Cd6 S2 Se1 Te3 (Cm), neutral Se(S) defect (site 2 of 2), relative to the pure elements, supercell of 36 atoms; DFT (PBEsol); formation energy: 0.03 eV
Ca1 Ga2 N4 Si1 (I-42m), neutral V(Si) defect, relative to the pure elements, supercell of 32 atoms; DFT (r2SCAN); formation energy: 11.10 eV
Al3 Cu1 Si2 Zr3 (P31m), neutral Si(Al) defect, relative to the pure elements, supercell of 54 atoms; WC (remark: doubtful: it includes the strain energy of another functional's geometry); formation energy: 0.44 eV
Cs2 Hg3 I8 (Cm), neutral V(Cs) defect, relative to the pure elements, supercell of 26 atoms; DFT-LDA (remark: doubtful: it includes the strain energy of another functional's geometry); formation energy: 4.55 eV
B1 Pt2 (Fddd), neutral Pt(i) defect, in the boron-rich limit, using a cell of 24 atoms; rev-vdW-DF2 (remark: doubtful: it includes the strain energy of another functional's geometry); formation energy: 3.20 eV
ScCoP (P31m), neutral Co-on-Sc antisite, 27-atom cell, from the pure elements; DFT (r2SCAN); formation energy: 2.89 eV
Al1 Cu1 Ti6 (P-6m2), neutral V(Ti) defect (site 2 of 2), relative to the pure elements, supercell of 24 atoms; r2SCAN-L (remark: doubtful: it includes the strain energy of another functional's geometry); formation energy: 1.78 eV
TiCo2Pt (P42/mmc), neutral Co vacancy (site 2 of 2), 32-atom cell, from the pure elements; MACE-MPA-0 (machine-learned potential); formation energy: 1.56 eV